Calculated properties

The reaction Hf(SCH3)* + 3 F* → Hf vacancy + HfF3(SCH3)(g) at a top Hf atom (originally bonded to 6 F; already out on the surface, 6.3 Å from its lattice site) on fluorinated monoclinic HfO2(-111), with 18.3 F per nm² (in a rebuilt form of the surface, 1.31 nm² cell) was studied in ωB97M-V//r2SCAN+rVV10 (remark: not checked against measurements; the surface has many rebuilt forms, and lower ones may exist; the surface is metastable, as it has a lower form), where its desorption energy of the etching product equals 2.60 eV. F on N's site next to Sc on Ga's site in wurtzite GaN in P63mc (net spin 0 μB at charge +2 and 1 μB at charge +1) was studied in HSE06 (remark: one charge is never the lowest (negative U)), where its (2+/+) CTL above the VBM equals 2.74 eV and its (2+/+) CTL below the CBM equals 0.47 eV. An O atom (bonded to 2 In and 2 Zn; 3.30 Å from the defect) at an O vacancy holding two H (charge 0; as two H on metals; the missing O was bonded to 4 Zn; nearest metals Zn at 1.9 Å, Zn at 1.9 Å, Zn at 2.3 Å, Zn at 2.4 Å and Zn at 3.1 Å) in amorphous In-Zn oxide (In:Zn = 1:5) was studied in LAK on r2SCAN geometries (remark: such values missed their lab check; a learned potential made the glass), where its ¹⁷O QCC (C_Q) equals -2.05 MHz. The B_Si-P_Si complex in sinoite (disilicon dinitride oxide) (charge +1, spin 1/2, about C1 symmetry, nucleus: N with 1 B at 1.66 Å and 2 Si at 1.81 to 1.82 Å, with the most spin) was studied in PBEsol on HSE06 geometries (remark: not fully relaxed), where its isotropic part of the nitrogen-14 hyperfine tensor equals 15.0 MHz, its dipolar hyperfine coupling T of ¹⁴N (A∥ = A_iso + 2T) equals 24.8 MHz, its CQ(¹⁴N) equals 1.46 MHz and its net unpaired spin inside the atomic Voronoi polyhedron equals 0.523 electrons. The recoil ejection of Mg from the surface of fluorinated MgO(111), with 13.1 bridging F per nm² (kick along the outward normal to the Mg atom, which has 3 Mg-O and 3 Mg-F bonds to the surface and lies 0.96 Å below the highest atom, 0.91 nm² cell at 0 K, one trajectory after a recoil of 16.58 eV) was studied in r2SCAN molecular dynamics, where its elevation of Mg relative to its starting height at an elapsed time of 4.75 fs equals 0.54 Å, its elevation of Mg relative to its starting height at an elapsed time of 9.74 fs equals 1.08 Å, its elevation of Mg relative to its starting height at an elapsed time of 14.03 fs equals 1.53 Å, its elevation of Mg relative to its starting height at an elapsed time of 19.34 fs equals 2.06 Å, its elevation of Mg relative to its starting height at an elapsed time of 24.07 fs equals 2.51 Å and its elevation of Mg relative to its starting height at an elapsed time of 30.46 fs equals 3.04 Å. Within r2SCAN+rVV10 with HSE06 band edges, the Bi_Ga defect in gallium antimonide-I is found to have a lowest stable defect charge state of 0.00 e. Within r2SCAN+rVV10, CoSi₂(111) (Si/Co/Si trilayer termination) + 16.4 O/nm² (adsorbed on the bare surface) (1.10 nm² cell) (remark: a rebuilt layer, which a real surface needn't reach; the slab may be too thin) is found to have a Bader charge state (average net charge) of newly added O attached to 2 Si of -1.67 e and a mean length of the O-Si bonds formed by added O with Si coordination number 2 of 1.621 Å. An In atom (with a share of the trapped electrons; neighbours O at 2.08, 2.13, 2.13 and 2.32 Å; H at 2.36 Å; nearest metal Ga at 2.78 Å; 2.23 Å from the defect) at an O vacancy with one H 2.2 Å away (charge -1; as H on metal; the missing O was bonded to 3 In and 1 Ga; the metals nearest to the vacant site are Ga at 1.6 Å, In at 2.2 Å, In at 2.5 Å, In at 2.5 Å and Ga at 3.4 Å) in a-InGaZnO (In:Ga:Zn = 2:1:2) was studied in LAK ΔSCF on r2SCAN geometries (remark: not checked against measurements; a learned potential made the glass; it may ionize in a larger cell; metals trap two of the electrons, and in HSE06 such forms are almost never as stable as charge +1; without the cell's charged background, about 0.2 eV higher per unit of positive charge), where its core-electron binding energy shift ΔCEBE of In 3d from the In mean in the defect-free film equals -0.18 eV. The band of the bend of H bonded to Si and Sn (the lower in wavenumber of 2 such; one mode per cell) at the reacting site after the step SnH4(g) → SnH3* + H* (at neighbouring atoms of two dimers in one row (bare Si and bare Ge)) on clean Si(001)-(2×1) surface (2.4 nm² cell) was studied in GGA-PBEsol (remark: not checked against measurements; the product may have lower forms; less sure, as it couples to atoms that were held; rough, from few k-points), where its in-plane infrared intensity Ix + Iy per cell equals 1900 km/mol. the V_O+H complex in a-InSbO with In:Sb = 5:1 (mean over sites) was studied in HISS (remark: a learned potential made the glass; not checked against measurements; leaves out levels buried in the valence band, so may be too shallow; some of its traps are shallow in r2SCAN, and may ionise in a larger cell), where its EKS − E_CBM for the filled defect level, q = -1 equals -1.48 eV. Within HSE06, interstitial O next to interstitial O in β-Si3N4 in P63/m (net spin 0 μB at charge 0 and 1 μB at charge -1, in a metastable form at charge 0) (remark: such barriers missed their lab check, and real ones can be far lower) is found to have a Marcus barrier for conduction-band electron capture by the 0 charge state of 1.91 eV and a Marcus activation energy for hole capture by the defect in charge state -1 of 0.04 eV. Within ωB97X-D3(BJ), the reactant-side complex along the gas-phase abstraction path from Pt(CH₃)₂(CO)₂ + CH₃ to Pt(CH₂)(CH₃)(CO)₂ + CH₄ (doublet) is found to have a S − S(separated reactants) at 298 K and 1 bar of -143.8 J/(mol K), a length of the extra platinum-carbon bond connecting the two reaction partners of 2.20 Å, a MBO of the extra Pt–C bond between the two reactants of 0.74, a Hirshfeld group charge Q of the atoms originating from the first reactant of 0.11 e and a total spin population on the atoms of the first reactant of 0.66. Within rev-vdW-DF2, the reaction Hf(NH3)CpCl2* → Hf(NH2)CpCl2* + H* on Hf/N-terminated HfN(100) (remark: the barrier may be too low, as DFT didn't follow the whole path) is found to have a TS N···H distance (bond cleavage) of 1.34 Å, an imaginary frequency of the transition state (magnitude, rigid slab) of 1284 cm^-1, a net Bader charge on the adsorbate in the activated complex of -0.64 e and a change in forward activation energy on including zero-point energy of -0.18 eV. the reaction Al(Me-amd)* → Al* + Me-amd* on Co(0001) (Me-amd: N,N'-dimethylacetamidinate) was studied in rev-vdW-DF2 (remark: this method puts whole depositions too far uphill), where its ΔE of reaction with adsorbates at infinite separation equals 0.80 eV. Within r2SCAN on HSE06 geometries, the Al_Hf-Y_Hf complex in m-hafnium oxide (charge -1, spin 1/2, about C1 symmetry, nucleus: Hf with 7 O at 2.02 to 2.31 Å, 2.14 Å from the atom with the most spin) (remark: this charge is never the stable one) is found to have a net unpaired spin inside the atomic Voronoi polyhedron of -0.015 electrons. The etch step (*Ge)(*GeH)(*Si)Si(OH) + HF(g) → (*Ge)(*Si)SiF(OH) + *GeH2 (HF breaking the Si-Ge dimer bond) on (OH + H)/Si₀.₅Ge₀.₅(100) (one Si–OH and one Ge–H per dimer, alternate sides of the row) (at the Si that starts bonded to O at 1.66, Si at 2.36, Ge at 2.40 and Ge at 2.46 Å, whose 2.46 Å bond breaks, 1.22 nm² cell) was studied in transition-state theory on HSE06-D3(BJ)//r2SCAN+rVV10 (remark: r2SCAN+rVV10 missed its lab check on barriers; one random arrangement of the alloy), where its decadic logarithm of the barrier-crossing rate constant in s⁻¹ from the adsorbed state at 25 °C equals -15.9, its decadic logarithm of the barrier-crossing rate constant in s⁻¹ from the adsorbed state at 250 °C equals -3.5 and its decadic logarithm of the barrier-crossing rate constant in s⁻¹ from the adsorbed state at 600 °C equals 3.0. Within HSE06, the Ca_La defect in rhombohedral lanthanum aluminate in R-3c (net spin 2 μB at charge +1 and 1 μB at charge 0) is found to have a (+/0) CTL above the VBM of 0.13 eV and a (+/0) CTL below the CBM of 5.33 eV. Within PBEsol on HSE06 geometries, the Al_Si-Al_Si complex in zirconium silicate in I4₁/amd (charge -1, spin 1/2, about Cs symmetry, nucleus: O with 1 Al at 1.73 Å and 2 Zr at 2.05 to 2.20 Å, 2.78 Å from the atom with the most spin, mean of 2 alike) (remark: this charge is never the stable one; the sign means little, as η is near 1) is found to have an electric quadrupole interaction constant eQV_zz/h of O-17 of 0.07 MHz. Within r2SCAN+rVV10, the etch step *Al + *NH + HF(g) + HF(g) → *Al-F + *NH-H + HF(g) (HF splitting its H-F bond over Al and NH, with a second HF as the proton's relay) on AlN(10-10), with one NH2 on each top Al and one H on each top N (0.93 nm² cell) (remark: other bonds change too; the saddle covers only a later part of the step) is found to have a zero-point correction to the activation barrier (from the start of the path) of 0.02 eV and a ZPE correction to the transition-state energy relative to the separated reactants of 0.20 eV. Rh(MeCp) adsorbed on Rh(100) was studied in rev-vdW-DF2 (remark: a ligand is bound by another atom than usual; an adsorbate's ring lies on the surface, and has nearly left its metal), where its nearest-neighbor distance from adsorbate Rh to surface Rh equals 2.48 Å, its nearest surface Rh distance from adsorbate C equals 2.12 Å, its Rh–C bond distance in the adsorbate equals 2.47 Å and its max. C-C bond length (adsorbate) equals 1.51 Å. A top Al atom (originally bonded to 3 F and 3 O) carrying 3 I (the surface has 3 F fewer) on fluorinated (0001)-oriented alpha-phase Al₂O₃, fluorine areal density 10.2×10¹⁴ cm⁻² (in a rebuilt form of the surface, 1.37 nm² cell) was studied in r2SCAN+rVV10 (remark: a state may be metastable; the surface has many rebuilt forms, and lower ones may exist), where its outward displacement Δz of the aluminum atom equals 0.13 Å. Within PBEsol on HSE06 geometries, the Co_C defect in cubic diamond (carbon) (charge -1, spin 1, about C3v symmetry) is found to have a combined contribution of all carbon atoms to the net spin magnetisation of 0.99 electrons and a combined contribution of all cobalt atoms to the net spin magnetisation of 1.01 electrons. V_N + O near the Al₂SiO₅/GaN(0001) interface (1.5 Å into the GaN from interface 1, the Ga face, (0001), of GaN against Al2SiO5) was studied in HISS (remark: one site in one model; one charge is only metastable; the same calculation in HSE06 missed its lab check), where its Fermi level position above the GaN VBM where the stable charge state changes between +1 and 0 equals 4.25 eV and its Fermi level position above the GaN VBM where the stable charge state changes between +1 and -1 equals 4.12 eV. Within GGA-PBEsol, an isolated Si adatom on Ag(110) (remark: not checked against measurements) is found to have an energy change on adsorbing an isolated atom on the surface (negative if bound) of -4.623 eV. Within r²SCAN, a free-standing [110] nanowire (d = 0.43 nm) of trimolybdenum silicide in Pm-3n (7 atoms per repeat, as Mo5Si2, 300 K, current along the wire) (remark: not checked against measurements; magnetic here, unlike the bulk, perhaps spuriously; functionals differ widely on its moments; gapped, so only thermal carriers conduct and the value is very unsure; a lower magnetic state may have been missed) is found to have a ballistic conductance Gb of 0.000 G₀, a G_ballistic/A of 0.000 ×10¹⁵ S/m², a per-area ballistic conductance ratio (G/A)/(G/A)_bulk of 0.000 and a σ/σ_bulk in the constant relaxation time approximation with τ = τ_bulk of 0.000. diffusion of the interstitial N along the coincidence interface of RuAl(110) with O-terminated α-quartz SiO2(0001) (matched at 10:6 surface cells, rotated by 0°, SiO2 strained by 1.1% and -1%) was studied in r²SCAN (remark: this method missed its lab check; an idealized interface; the host has moments that may be an artifact; not relaxed in its magnetic state; the interface was relaxed in a higher electronic state), where its migration energy barrier in the [001] direction equals 2.04 eV, its migration energy barrier in the [1-10] direction equals 2.04 eV, its excess migration barrier over bulk for the easiest direction equals 0.06 eV and its migration barrier in the easiest direction minus the bulk's, plus the segregation energy equals -1.47 eV. Within PBE0-D3(BJ)/SMD//B3LYP-D4, SiF₃-H Si-H oxidation by H₂O₂ with HF, aqueous (3 further explicit waters, etchant at 1 mol/L, its parts already together, multistep oxidation) (remark: this method missed its lab check; the change with temperature is unreliable) is found to have a log10 of the per-bond transition state theory rate in s⁻¹ at 80 °C with 1 M preformed etchant complex of 2.2. Within HSE06 on r2SCAN geometries, a Ga atom (bonded to 6 O at 1.92 to 2.18 Å) in Ga₂O₃ (amorphous) (defect-free, quenched sample 8) (remark: such values missed their lab check; a learned potential made the glass) is found to have a ⁷¹Ga NMR quadrupolar coupling parameter C_Q of 22.6 MHz. Within DD-PBE0 on HSE06 geometries, the F_O-Nb_Zr complex in monoclinic zirconia (charge +1, spin 1/2, on the O site with 3 Zr at a mean 2.09 Å, about C1 symmetry) is found to have a combined contribution of all fluorine atoms to the net spin magnetisation of 0.03 electrons, a combined contribution of all niobium atoms to the net spin magnetisation of 0.78 electrons, a combined contribution of all oxygen atoms to the net spin magnetisation of 0.16 electrons and a combined contribution of all zirconium atoms to the net spin magnetisation of 0.03 electrons. Within RPBE on rescaled rev-vdW-DF2 geometries, a single Hf_Si defect in the first atomic layer of Ti₅Si₃(0001) (Si/Ti termination) (remark: the same calculation in rev-vdW-DF2 missed its lab check on pure metals) is found to have a substitutional formation energy E_form (Hf supplied by solid hafnium, Si removed to solid silicon) of 2.78 eV and an E_segr from a like site at 5.1 Å depth to this site (negative if exothermic) of -1.03 eV. F bound to the V vacancy in vanadium nitride in P-6m2 was studied in r2SCAN+rVV10 on rescaled r2SCAN geometries (remark: not checked against measurements), where its base-10 logarithm of the number of vacancies per host atom needed to bind half of the fluorine atoms at 100 °C equals -33.7, its base-10 logarithm of the number of vacancies per host atom needed to bind half of the fluorine atoms at 400 °C equals -19.1 and its base-10 logarithm of the number of vacancies per host atom needed to bind half of the fluorine atoms at 800 °C equals -12.4. the gas-phase silylation Cu(hfac)(cod) + SiH4 → Cu(SiH3)(cod) + Hhfac (Hhfac: hexafluoroacetylacetone (enol), cod: 1,5-cyclooctadiene, hfac: hexafluoroacetylacetonate) was studied in ωB97X-D3(BJ), where its ΔrS(298 K, 1 bar) equals 74.9 J/(mol K) and its zero-point energy difference (products minus reactants) equals 6.8 kJ mol⁻¹.